With r2SCAN+rVV10, we obtain for Cu4La3P4O2 (101) in I4/mmm (11.8 Å slab) (remark: doubtful: it includes the strain energy of another functional's geometry) a surface energy of 1.3 J/m².
Calculations on Al2La8Ge (100) in C2/m (8.8 Å slab) with MACE-MPA-0 (machine-learned potential) yield a surface energy of 0.9 J/m².